Calculated properties

PBEsol ΔSCF on r²SCAN geometries run on AlN, Be substitutional on Al paired with a Sc substitutional on Al (BeAl–ScAl), charge -1, atom: Be with 4 N at 1.78 to 1.92 Å, part of the defect (remark: such values missed their lab check, which had only other elements) finished: Be 1s binding energy minus that of beryllium substituting for aluminum in charge state -1 = 0.00 eV
r²SCAN ΔSCF run on GaN, Al substitutional on Ga paired with an interstitial Be atom (Al_Ga–Beᵢ), charge +2, atom: Be with 3 N at 1.67 to 1.68 Å, 1 Al at 2.24 Å and 5 Ga at 2.26 to 2.59 Å, part of the defect (remark: such values missed their lab check, which had only other elements) finished: Be 1s binding energy minus that of beryllium substituting for gallium in charge state -1 = 2.70 eV